DFT results

compound & space group & system & method & remark & result \\
\hline
tetragonal TiAu$_{4}$ & I4/m & +3% axial strain along [110] at fixed cross-section & HSE06 & - & calculated band-gap energy 0.00 eV \\
trigonal Pb$_{2}$Hg$_{2}$SSe$_{3}$ & P3m1 & - & PBEsol & - & E$_{form}$ -0.21 eV atom⁻¹ \\
cubic CuRuFeAl & F-43m & - & PBEsol & without LO-TO splitting & maximum zone-center phonon frequency (no LO-TO splitting) 336 1/cm \\
CuAl2O4 & Fd-3m & +1% uniaxial strain along [001] & PBEsol+DMFT & - & largest local d moment surviving at long times in the paramagnet 0.946 μB; largest instantaneous d-shell magnetic moment 0.975 μB \\
trigonal TaWSn$_{2}$S$_{8}$ & P3m1 & constrained to the TaWV$_{2}$S$_{8}$ lattice & r2SCAN & - & N(E) within ~0.4 eV of E$_{F}$ 0.250 states/eV per atom \\
TiSeS & P-4m2 & - & rev-vdW-DF2 & - & isotropic shear modulus μ (Hill approximation) 10.83 GPa; VRH Young's modulus 27.75 GPa; second-order elastic constant C$_{11}$ 58.42 GPa; second-order elastic constant C$_{12}$ 8.10 GPa; second-order elastic constant C$_{13}$ 10.74 GPa \\
monoclinic BaHfAsPO$_{8}$ & Cm & - & r2SCAN & doubtful & m$_{e}$* 1.60 m₀ \\
tetragonal Rh$_{3}$NiAl$_{4}$ & P4/mmm & - & HSE06 & - & N(E) within ~0.2 eV of E$_{F}$ 0.204 states/eV per atom; isotropic shear modulus μ (Hill approximation) 111.7 GPa; VRH Young's modulus 283.7 GPa; second-order elastic constant C$_{11}$ 324.5 GPa; second-order elastic constant C$_{12}$ 155.3 GPa; second-order elastic constant C$_{13}$ 134.5 GPa \\
orthorhombic TaCrIrNi & Pmmm & - & RPA@PBEsol & doubtful: it includes the strain energy of another functional's geometry & E$_{form}$ -0.29 eV atom⁻¹ \\
trigonal PbCdSe$_{2}$ & P3m1 & under 2 GPa pressure & CAM-B3LYP & - & calculated minimum vertical band gap 4.071 eV \\
tetragonal oxygen & I4/mmm & under 6 GPa pressure & optB88-vdW & - & N(E) within ~0.2 eV of E$_{F}$ 0.378 states/eV per atom; avg. Fermi velocity v$_{F}$ 5.655 10⁵ m/s \\
tetragonal Ba$_{2}$Pt$_{3}$CuSn$_{4}$ & P-4m2 & under 0.5 GPa pressure & r2SCAN & - & volume strain ε$_{V}$ -0.587 % \\
tetragonal BeMg$_{3}$Te$_{4}$ & P-4m2 & - & SevenNet-0 (machine-learned potential) & - & second-order elastic constant C$_{44}$ 19.01 GPa; Poisson's ratio ν$_{H}$ in the Hill approximation 0.339; longitudinal sound speed in the polycrystalline material 4.016 km s⁻¹; transverse sound velocity v$_{t}$ of the polycrystalline aggregate 1.981 km s⁻¹; Debye temperature Θ$_{D}$ from the average sound velocity 210.2 K \\
Cs2TlCl5 & I4mm & +1.5% uniaxial strain along [110] & r2SCAN & - & m$_{e}$* 0.71 m₀ \\
orthorhombic PbHg$_{2}$S$_{2}$Se & Cmc2$_{1}$ & - & r2SCAN & - & volume 29.8 Å^3/atom \\
orthorhombic Cd$_{3}$GeS$_{3}$Te & Amm2 & -4.5% biaxial strain parallel to (001), zero out-of-plane strain & PBEsol & - & calculated minimum vertical band gap 1.499 eV \\